Co₄Ag₂AlSn (No. 123), 1 + 1 superlattice
functional: DFT-LDA
calculated band gap: 0.00 eV

TaNbIr6 (P-3m1), 2 + 2 superlattice
functional: r2SCAN meta-GGA
formation energy: -0.71 eV/atom

HgGeSe (No. 59)
functional: r2SCAN meta-GGA
remark: doubtful: it relaxed to a cell whose proportions differ from the given one's by over 8%
volume: 27.5 Å³/atom

LaCmBr₆ (No. 174)
functional: r2SCAN meta-GGA
remark: doubtful
hole mass (harmonic mean over directions): 0.894 m_e

LaYNi2Au (Amm2), 1 + 1 superlattice
functional: TM
density of states within about 0.4 eV of the Fermi level: 0.770 states/eV per atom

Co₂Cu (No. 139)
functional: SevenNet-0 (machine-learned potential)
remark: doubtful: it relaxed to a cell whose proportions differ from the given one's by over 8%
shear modulus (Hill average): 57.44 GPa
Young's modulus (Hill average): 159.3 GPa
elastic constant C11: 346.5 GPa
elastic constant C12: 156.2 GPa
elastic constant C13: 201.4 GPa
elastic constant C33: 304.4 GPa

BaLi₂O₂ (No. 141)
functional: MACE-MPA-0 (machine-learned potential)
shear modulus (Hill average): 26.22 GPa
Young's modulus (Hill average): 68.02 GPa
elastic constant C11: 89.58 GPa
elastic constant C12: 17.62 GPa
elastic constant C13: 46.70 GPa
elastic constant C33: 125.9 GPa

Fe2CoGa4 (I4/mmm)
functional: OFR2
remark: doubtful: it includes the strain energy of another functional's geometry
formation energy: -0.14 eV/atom

ordered Ba₀.₇₅Sr₀.₂₅CaSi (No. 6)
functional: PET-OMat-S (machine-learned potential)
elastic Debye temperature: 250.6 K

Ca₂La₂Zn₂Al (No. 166), 2 + 2 superlattice
functional: HSE06 hybrid DFT
density of states within about 0.4 eV of the Fermi level: 0.864 states/eV per atom

C15 ZrMn₂
functional: SOGGA
net magnetic moment: 0.47 μB/atom

ordered InSe₀.₅S₀.₅ (No. 31), 2 + 2 superlattice
functional: DFT (PBEsol)
remark: doubtful: it relaxed to a cell whose proportions differ from the given one's by over 8%
volume: 24.3 Å³/atom